First-principles data

## MoVN2 [P-6m2]
TM results
E_f: -0.87 eV per atom

## Ni3Au2B2 [C2/m]
PET-OMat-S (machine-learned potential) results
E_f: -0.01 eV per atom

## WNb3ZrN5 [Imm2]
PET-OMat-S (machine-learned potential) results
E_f: -0.92 eV per atom

## Co2Nb [I41/amd]
DFT-PBEsol results
E_f: -0.19 eV per atom
expt.: Co2Nb (Fd-3m): formation enthalpy -13.7 kcal/mol (298 K)

## PdCo4Mn3 [P-4m2]
rev-vdW-DF2 results
remark: doubtful: it includes the strain energy of another functional's geometry
E_f: 0.12 eV per atom

## Pb3Cd4S6Se [R3m]
SOGGA11 results
remark: doubtful: it includes the strain energy of another functional's geometry
E_f: -0.42 eV per atom

## RhNaCs2F6 [Fm-3m]
PET-MAD-S 1.6 (machine-learned potential) results
E_f: -2.67 eV per atom

## W2TaC [Cmmm]
DFT-HSE06 results
remark: doubtful: it includes the strain energy of another functional's geometry
E_f: -0.07 eV per atom